According to scalar-relativistic r2SCAN, an isolated pair of neutral Cl and Ar atoms (lowest electronic state found, relative to the separate atoms) (remark: not checked against measurements) has a two-body interaction energy at 0.15 Å separation of 10762.5 eV, a two-body interaction energy at 0.2 Å separation of 6182.5 eV, a two-body interaction energy at 0.25 Å separation of 3929.6 eV, a two-body interaction energy at 0.3 Å separation of 2722.0 eV, a two-body interaction energy at 0.35 Å separation of 1895.5 eV and a two-body interaction energy at 0.4 Å separation of 1345.0 eV. At the scalar-relativistic Hartree-Fock level, the Ni–Xe pair (neutral atoms, isolated) (lowest-lying state found, measured from the free-atom dissociation limit) (remark: not checked against measurements) shows a two-body interaction energy at 1.3 Å separation of 45.31 eV, a two-body interaction energy at 1.4 Å separation of 31.13 eV, a two-body interaction energy at 1.5 Å separation of 22.00 eV, a two-body interaction energy at 1.6 Å separation of 16.01 eV, a two-body interaction energy at 1.8 Å separation of 8.367 eV and a two-body interaction energy at 2 Å separation of 4.941 eV.